crystal & system & theory & remark & result \\
\hline
gaseous SnF(OH)3 & name: fluorotrihydroxotin & binary-encounter-Bethe (BEB) theory on G0W0 levels//ωB97X-D3(BJ) & this method missed its lab check & maximum total electron-impact ionization cross section 10.2 Å² \\
gaseous RhO2 & name: rhodium dioxide & binary-encounter-Bethe (BEB) theory on G0W0 levels//ωB97X-D3(BJ) & not checked against measurements & maximum total electron-impact ionization cross section 8.14 Å²; electron ionization (EI) cross-section peak energy 92 eV \\
gaseous Ga(SiH3)3 & name: tris(silyl)gallium & binary-encounter-Bethe (BEB) theory on Hartree-Fock orbitals with an ωB97M-V threshold & this method missed its lab check & maximum total electron-impact ionization cross section 16.8 Å² \\
gaseous SeOCl2 & name: dichlorooxoselenium & binary-encounter-Bethe (BEB) theory on Hartree-Fock orbitals with an ωB97M-V threshold & this method missed its lab check & maximum total electron-impact ionization cross section 10.3 Å² \\